LMBJ predicts that B2CSe in I-42d, tetragonal has an electron effective mass of 0.35 mₑ.
SOGGA11 predicts that Mg2TaIn intermetallic in P4/mmm, tetragonal has a Debye characteristic temperature from elastic data of 309.4 K.
DFT-PBEsol predicts that Ti2Cu3Ga intermetallic in P4/mmm, tetragonal (lattice fixed to that of Ti2Ru3Ga) has a spin polarisation of the electronic states near the Fermi level of -5.83 % and a max. atomic spin moment m_s of 0.284 μB.
HISS gives Sc2ZnAl3 intermetallic in R-3m, rhombohedral a mean atomic volume of 17.7 Å³/atom.